DFT results

Crystal  Space group  Method  Computed least direct gap [eV]  Computed band gap with spin-orbit coupling [eV]  Computed least direct gap with spin-orbit coupling [eV]
CsTlRe2O8 (cesium thallium rhenium oxide)  P-3m1, no. 164  HSE06  4.87  4.70  4.71